DFT results

formula	space group	system	functional	remark	result
InMnF3	Ama2	(010) surface plane, 13.5 Å slab	optB88-vdW	not the ground state	net moment 1.0 μB per atom
V2Fe3Al	P4/mmm	-	AM05	-	density of states within about 0.2 eV of the Fermi level 0.852 states/eV per atom; spin polarisation near the Fermi level 49.65 %; largest spin moment on one atom 0.749 μB